Pd6CuAs [I4/mmm, tetragonal], (100)-oriented surface, 4.0 Å thin film by DFT-PBEsol -> work function 4.98 eV
LiSn2BiSe4 [P2/m, monoclinic], zinc-on-bismuth substitution, 1 out of 4 by optB88-vdW (remark: doubtful: it includes the strain energy of another functional's geometry) -> substitutional energy 0.22 eV
Zn3CdHg6S4Te6 [Pm, monoclinic] by DFT (r2SCAN) -> density 6.782 g cm⁻³, avg. NN distance r_NN 2.584 angstrom, lattice parameter a 7.563 angstrom, length of lattice vector b 4.351 angstrom, cell parameter along the c axis 18.08 angstrom, conventional-cell β 98.09 deg
Hf2ZrCN2 [Immm, orthorhombic], (001)-oriented surface, 9.7 Å thin film by PET-OMat-S (machine-learned potential) -> surface formation energy 2.26 J/m2
PdCuGaO4 [Imma, orthorhombic], cobalt-on-palladium substitution, 1 out of 4 by AM05+SOC -> net spin magnetisation per cell 0.950 μB, largest on-site spin moment 0.224 μB, largest single-atom μ_orb (magnitude) 0.028 μB
ordered HgSe0.5Te0.5 [Pmn21, orthorhombic], (010)-oriented surface, 9.0 Å thin film by DFT (r2SCAN) -> calculated minimum direct energy gap 0.760 eV
TaMoSe4 [Pmma, orthorhombic] by PET-OMAD-S (machine-learned potential) (remark: doubtful: it includes the strain energy of another functional's geometry) -> formation enthalpy -0.78 eV per atom
Ba4LaSn3O12 [Im-3m, cubic] by BEEF-vdW -> density of states within about 0.4 eV of the Fermi energy 0.638 states/eV per atom
ScTaRuIr [F-43m, cubic], neutral ruthenium-on-scandium antisite defect, supercell size: 32 atoms, reference: pure elements by hybrid DFT (HSE06) (remark: doubtful: it includes the strain energy of another functional's geometry) -> energy of formation 1.17 eV
Co2Al5 [P63/mmc, hexagonal], indium-on-aluminum substitution (next to 10 Al and 3 Co), 1 out of 20 by hybrid DFT (HSE06) -> density of states within about 0.4 eV of the Fermi energy 0.154 states/eV per atom
In2Al2N3P [Pm, monoclinic], neutral indium-on-phosphorus antisite defect (next to 2 Al and 2 In), supercell size: 32 atoms, reference: pure elements by DFT (r2SCAN) -> energy of formation 2.66 eV
VIr3In2 [P4/mmm, tetragonal] by DFT-PBEsol (remark: without LO-TO splitting) -> highest optical phonon frequency at Γ 289 cm^-1